When an aluminum substitutional on zinc in spinel zinc indate (Fd-3m) (in the growth that favours it most) is calculated with r2SCAN with HSE06 band edges (remark: further charges may be stable), the defect formation energy ΔHD,q (q = 0, EF = EV) is 0.64 eV.
We ran r2SCAN with HSE06 band edges on Nb on Ti's site in Ba4PtTi2O10 (Cmce) (in the growth that favours it most) and found that its defect formation energy ΔHD,q (q = +1, EF = EV) is -1.41 eV, its defect formation energy ΔHD,q (q = 0, EF = EV) is 1.36 eV and its defect formation energy ΔHD,q (q = -1, EF = EV) is 3.54 eV.